Task: estimate the LDA result for Nb-site Sn (Sn_Nb) in Na2TlNbO4 (I-42m) (1 in 4).
Answer: theoretical maximum gap around the Fermi energy 2.582 eV and theoretical gap between the highest occupied and lowest unoccupied levels 0.000 eV

Q: What does rev-vdW-DF2 give for a (100) film of NbMo2Al8 (about 14 Å thick (on the ordered crystal's own axes), with Cu for the outermost Al)?
A: The DOS within ~0.2 eV of EF is 0.450 states/eV per atom.

Q: What does AM05 give for a neutral Au-site vacancy (V_Au) (site 3 of 3) in Hf3Au5 (P4/mmm) (32-atom cell)?
A: The DOS within ~0.4 eV of EF is 0.563 states/eV per atom.

Q: What does optPBE-vdW give for β′-Mg9Si5?
A: The DOS within ~0.4 eV of EF is 0.106 states/eV per atom.

Q: What does PBEsol give for S-site I (I_S) (next to 2 Cu and 2 Zr) in a sheet of Cu2ZrS3 (1 in 18)?
A: The theoretical maximum gap around the Fermi energy is 0.448 eV and the theoretical gap between the highest occupied and lowest unoccupied levels is 0.000 eV.

Task: estimate the optB88-vdW result for the (100) facet of BaMg2AuZn (I4mm) (4.5 Å film) (remark: doubtful: it includes the strain energy of another functional's geometry).
Answer: surface energy 0.74 J m-2

Q: What does LDA give for Zr-site Pb (Pb_Zr) in ZrNb2CN2 (P-3m1) (1 in 4)?
A: The DOS within ~0.4 eV of EF is 0.353 states/eV per atom.

Task: estimate the PBEsol result for YScAlInN4 (Cm).
Answer: hole effective mass mh* harmonically averaged over directions 0.444 m_0, Hill-averaged shear modulus GH 119.0 GPa, E_Hill 295.7 GPa, ω_max(Γ) of the simulation cell 629.5 cm⁻¹, enthalpy of mixing ΔH_mix from the C2/m end members YSc2InN4 and YAl2InN4 35.12 meV atom⁻¹ and isotropic Poisson ratio (VRH) 0.242